- β-Si3N4(0001) with 6.0 NH2 and 6.0 NH per nm², reaction N-H* + MgCp2 → N-Mg(C5H5)* + CpH (first ligand exchange), 1.50 nm² cell: transition-state theory on r2SCAN+rVV10 (remark: this method missed its lab check on barriers; a higher saddle may lie on the way) log10 of the rate constant of crossing the barrier in s⁻¹ (from the adsorbed state, 100 °C) -4.2, log10 of the rate constant of crossing the barrier in s⁻¹ (from the adsorbed state, 200 °C) -0.7, log10 of the rate constant of crossing the barrier in s⁻¹ (from the adsorbed state, 300 °C) 1.6, log10 of the rate constant of crossing the barrier in s⁻¹ (from the adsorbed state, 400 °C) 3.3
- hydroxylated β-Ga2O3 substrate, (010) face, OH site density 5.8 nm^-2 (terminal) and 5.8 nm^-2 (bridging), reaction O-H* + AlMe2(OiPr) → O-AlMe(OiPr)* + CH4 (first ligand exchange), cell cross-section 1.37 nm² parallel to the surface: transition-state theory on r2SCAN+rVV10 (remark: this method missed its lab check on barriers) log10 of the rate constant of crossing the barrier in s⁻¹ (from the adsorbed state, 100 °C) 4.0, log10 of the rate constant of crossing the barrier in s⁻¹ (from the adsorbed state, 200 °C) 5.7, log10 of the rate constant of crossing the barrier in s⁻¹ (from the adsorbed state, 300 °C) 6.8, log10 of the rate constant of crossing the barrier in s⁻¹ (from the adsorbed state, 400 °C) 7.5
- amorphous InGaZnO4 with 6.9 OH per nm², reaction O-H* + HfCl4 → O-HfCl3* + HCl (first ligand exchange), 1.16 nm² cell: transition-state theory on RPBE//r2SCAN+rVV10 (remark: r2SCAN+rVV10 missed its lab check on barriers; a more strongly bound state lies off this path; one patch of a glass that a learned potential made; the products lie above the transition state) log10 of the rate constant of crossing the barrier in s⁻¹ (from the adsorbed state, 100 °C) 2.5, log10 of the rate constant of crossing the barrier in s⁻¹ (from the adsorbed state, 200 °C) 4.7, log10 of the rate constant of crossing the barrier in s⁻¹ (from the adsorbed state, 300 °C) 6.1, log10 of the rate constant of crossing the barrier in s⁻¹ (from the adsorbed state, 400 °C) 7.1
- otherwise clean Si(001)-2×1, reaction CH2CH(CH3)2* → H* + CH2C(CH3)2(g) (β-hydride elimination; the group's β H atom goes to a surface Si atom that is two bonds from its site) at the two atoms of one dimer (Si-CH2CH(CH3)2 and Si-H), 2.36 nm² cell: transition-state theory on rev-vdW-DF2//r2SCAN+rVV10 (remark: not checked against measurements; a state with two lone dangling bonds may have a lower, spin-polarized form; the products lie above the transition state) log10 of the rate constant of crossing the barrier in s⁻¹ (400 °C) 5.0, log10 of the rate constant of crossing the barrier in s⁻¹ (600 °C) 6.9, log10 of the rate constant of crossing the barrier in s⁻¹ (800 °C) 8.2, log10 of the rate constant of crossing the barrier in s⁻¹ (1000 °C) 9.0
- α-cristobalite SiO2(101) with single silanols (one OH per surface Si) at 4.9 per nm², reaction O-WF5* + BEt3 → O-WEtF4* + BEt2F (ligand swap with a co-reactant; following O-H* + WF6 → O-WF5* + HF; the grafted W is bonded to one O of the surface), cell cross-section 1.63 nm² parallel to the surface: transition-state theory on r2SCAN+rVV10 (remark: not checked against measurements) log10 of the rate constant of crossing the barrier in s⁻¹ (from the adsorbed state, 100 °C) -5.8, log10 of the rate constant of crossing the barrier in s⁻¹ (from the adsorbed state, 200 °C) -2.3, log10 of the rate constant of crossing the barrier in s⁻¹ (from the adsorbed state, 300 °C) 0.0, log10 of the rate constant of crossing the barrier in s⁻¹ (from the adsorbed state, 400 °C) 1.6
- OH-terminated α-Al2O3(0001) with a bridging-OH coverage of 15.3 per nm², reaction O-H* + O-AlMe2* → (O)2AlMe* + CH4 (later ligand exchange; following O-H* + AlMe3 → O-AlMe2* + CH4; the grafted Al is bonded to one O and one OH of the surface), cell cross-section 1.37 nm² parallel to the surface: transition-state theory on rev-vdW-DF2//r2SCAN+rVV10 (remark: r2SCAN+rVV10 missed its lab check on barriers) log10 of the rate constant of crossing the barrier in s⁻¹ (100 °C) 4.7, log10 of the rate constant of crossing the barrier in s⁻¹ (200 °C) 6.5, log10 of the rate constant of crossing the barrier in s⁻¹ (300 °C) 7.6, log10 of the rate constant of crossing the barrier in s⁻¹ (400 °C) 8.5
- otherwise H-saturated 4H-SiC(0001), reaction C2H5* → H* + C2H4(g) (β-hydride elimination; the group's β H atom goes to the Si atom that bore the alkyl) at two neighbouring top atoms (Si-C2H5 and Si-H), cell cross-section 0.98 nm² parallel to the surface: transition-state theory on ωB97M-V//r2SCAN+rVV10 (remark: not checked against measurements) log10 of the rate constant of crossing the barrier in s⁻¹ (1100 °C) -0.9, log10 of the rate constant of crossing the barrier in s⁻¹ (1350 °C) 1.3, log10 of the rate constant of crossing the barrier in s⁻¹ (1600 °C) 2.9
- aminated monoclinic HfO2(001), with 3.8 bridging NH2 and 3.8 bridging OH per nm², reaction N-H* + MoO2Cl2 → N-MoO2Cl* + HCl (first ligand exchange), cell cross-section 1.06 nm² parallel to the surface: transition-state theory on r2SCAN+rVV10 (remark: this method missed its lab check on barriers; a higher saddle may lie on the way; a lower path may exist; the products lie above the transition state) log10 of the rate constant of crossing the barrier in s⁻¹ (from the adsorbed state, 100 °C) -6.7, log10 of the rate constant of crossing the barrier in s⁻¹ (from the adsorbed state, 200 °C) -2.4, log10 of the rate constant of crossing the barrier in s⁻¹ (from the adsorbed state, 300 °C) 0.4, log10 of the rate constant of crossing the barrier in s⁻¹ (from the adsorbed state, 400 °C) 2.4
- 2×1-reconstructed clean Si(001), reaction SiH3CH3(g) → SiH2CH3* + H* (dissociative adsorption; SiH2CH3 goes to the As atom and H to the Si atom) at the two atoms of one dimer (bare Si and bare As), cell cross-section 2.36 nm² parallel to the surface: transition-state theory on r2SCAN+rVV10 (remark: this method missed its lab check on barriers) log10 of the rate constant of crossing the barrier in s⁻¹ (from the adsorbed state, 800 °C) 9.0, log10 of the rate constant of crossing the barrier in s⁻¹ (from the adsorbed state, 1000 °C) 9.4
- otherwise clean Si(001)-(2×1) with one subsurface Ge atom directly below the reaction site, reaction H* + H* → H2(g) (recombinative desorption) at the two atoms of one dimer (Si-H and Si-H), cell cross-section 2.36 nm² parallel to the surface: transition-state theory on r2SCAN+rVV10 (remark: this method missed its lab check on barriers) log10 of the rate constant of crossing the barrier in s⁻¹ (400 °C) -4.5, log10 of the rate constant of crossing the barrier in s⁻¹ (600 °C) -0.4, log10 of the rate constant of crossing the barrier in s⁻¹ (800 °C) 2.2, log10 of the rate constant of crossing the barrier in s⁻¹ (1000 °C) 4.0
- otherwise H-terminated GaN(0001) under −1.5% in-plane strain, reaction NH2* + H* → NH3(g) (recombinative desorption) at two neighbouring top atoms (Ga-NH2 and Ga-H), fractional H surface coverage 0.75, slab supercell with 1.02 nm² surface area per side: transition-state theory on ωB97M-V//r2SCAN+rVV10 (remark: r2SCAN+rVV10 missed its lab check on barriers; the products lie above the transition state; the surface rearranged as it relaxed) log10 of the rate constant of crossing the barrier in s⁻¹ (700 °C) 3.9, log10 of the rate constant of crossing the barrier in s⁻¹ (900 °C) 5.6, log10 of the rate constant of crossing the barrier in s⁻¹ (1100 °C) 6.8
- Ge(001)-(2×1):H at an in-plane strain of −3.0%, reaction H* + H* → H2(g) (recombinative desorption) with one atom from each of two neighbouring top atoms that aren't dimerised (GeH-H and GeH-H), cell cross-section 2.41 nm² parallel to the surface: transition-state theory on HSE06-D3(BJ)//r2SCAN+rVV10 (remark: r2SCAN+rVV10 missed its lab check on barriers; a lower path may exist) log10 of the rate constant of crossing the barrier in s⁻¹ (300 °C) -3.2, log10 of the rate constant of crossing the barrier in s⁻¹ (400 °C) -0.4, log10 of the rate constant of crossing the barrier in s⁻¹ (500 °C) 1.7
- H-covered Si(001)-2×1, with one P atom just under the site, reaction Ge2H6(g) + H* → GeH3* + GeH4(g) (exchange with a surface group; the two bonds swap partners) at a surface Si atom, 2.36 nm² cell: transition-state theory on rev-vdW-DF2//r2SCAN+rVV10 (remark: not checked against measurements; a lower path may exist; its electronic state is in doubt) log10 of the rate constant of crossing the barrier in s⁻¹ (from the adsorbed state, 800 °C) 5.7
- H-covered Al0.25Ga0.75N(0001) with a 2×2 N-adatom reconstruction, reaction Mg(C5H5)2(g) + H* → MgC5H5* + C5H6(g) (exchange with a surface group; the molecule's C atom bonds to the surface group's H atom, and the rest of the molecule stays on the surface) at a surface N adatom, cell cross-section 1.04 nm² parallel to the surface: transition-state theory on ωB97M-V//r2SCAN+rVV10 (remark: not checked against measurements; a higher saddle may lie on the way; one random arrangement of the alloy; the products lie above the transition state; the saddle covers only a later part of the step) log10 of the rate constant of crossing the barrier in s⁻¹ (from the start of the path, 700 °C) 5.1, log10 of the rate constant of crossing the barrier in s⁻¹ (from the start of the path, 900 °C) 6.5, log10 of the rate constant of crossing the barrier in s⁻¹ (from the start of the path, 1100 °C) 7.4
- amorphous Ta2O5 with an areal OH density of 4.7 groups/nm², reaction O-H* + Ti(OiPr)4 → O-Ti(OiPr)3* + iPrOH (first ligand exchange), cell cross-section 1.27 nm² parallel to the surface: transition-state theory on r2SCAN+rVV10 (remark: this method missed its lab check on barriers; one patch of a glass that a learned potential made; the products lie above the transition state) log10 of the rate constant of crossing the barrier in s⁻¹ (from the adsorbed state, 100 °C) 4.5, log10 of the rate constant of crossing the barrier in s⁻¹ (from the adsorbed state, 200 °C) 6.3, log10 of the rate constant of crossing the barrier in s⁻¹ (from the adsorbed state, 300 °C) 7.4, log10 of the rate constant of crossing the barrier in s⁻¹ (from the adsorbed state, 400 °C) 8.2
- fluorinated bixbyite In2O3(111), with 3.4 F per nm², ligand transfer F* + BCl3 → Cl* + BFCl2, which hands Cl to a top In atom (originally bonded to 3 O and 3 F), 1.78 nm² cell: transition-state theory on HSE06-D3(BJ)//r2SCAN+rVV10 (remark: r2SCAN+rVV10 missed its lab check on barriers; a higher saddle may lie on the way; a lower path may exist; the barrier may be largely the molecule's release from another site) log10 of the rate constant of crossing the barrier in s⁻¹ (from the adsorbed state, 150 °C) -4.3, log10 of the rate constant of crossing the barrier in s⁻¹ (from the adsorbed state, 250 °C) -0.9, log10 of the rate constant of crossing the barrier in s⁻¹ (from the adsorbed state, 350 °C) 1.4
- 2×1 H/Ge(001) surface with one As atom dimerized with the first atom, reaction H* + H* → H2(g) (recombinative desorption) at neighbouring atoms of two dimers in one row (Ge-H and Ge-H), no H on As, 2.56 nm² surface cell: transition-state theory on r2SCAN+rVV10 (remark: this method missed its lab check on barriers) log10 of the rate constant of crossing the barrier in s⁻¹ (300 °C) -0.8, log10 of the rate constant of crossing the barrier in s⁻¹ (400 °C) 1.3, log10 of the rate constant of crossing the barrier in s⁻¹ (500 °C) 2.8
- Ir(111) with 8.8 F per nm² on its terrace, etch step *IrF3 + *F → IrF4(g) (the Ir is an adatom, and takes F from the terrace), 1.02 nm² cell: transition-state theory on rev-vdW-DF2//r2SCAN+rVV10 (remark: not checked against measurements; its electronic state is in doubt; the products lie above the transition state) log10 of the rate constant of crossing the barrier in s⁻¹ (25 °C) -2.1, log10 of the rate constant of crossing the barrier in s⁻¹ (250 °C) 4.3, log10 of the rate constant of crossing the barrier in s⁻¹ (600 °C) 7.7
- otherwise H-passivated GaN(0001) slab in which one Al replaces the nearest like top-layer atom not bonded to the reactive site, reaction NH2* + H* → NH3(g) (recombinative desorption) at two neighbouring top atoms (Ga-NH2 and Ga-H), fractional H surface coverage 0.75, slab supercell with 1.05 nm² surface area per side: transition-state theory on ωB97M-V//r2SCAN+rVV10 (remark: r2SCAN+rVV10 missed its lab check on barriers; the products lie above the transition state; the surface rearranged as it relaxed) log10 of the rate constant of crossing the barrier in s⁻¹ (from the start of the path, 700 °C) 4.0, log10 of the rate constant of crossing the barrier in s⁻¹ (from the start of the path, 900 °C) 5.7, log10 of the rate constant of crossing the barrier in s⁻¹ (from the start of the path, 1100 °C) 6.9